compound & symmetry & system & theory & specific surface energy [J m-2] \\
\hline
V$_{2}$CN(110) & P4/mmm & thickness t = 4.1 Å & PET-OMAD-S (machine-learned potential) & 1.17 \\
MgBC(11-20) & P-6m2 & thickness t = 5.7 Å & GGA-PBEsol & 1.78 \\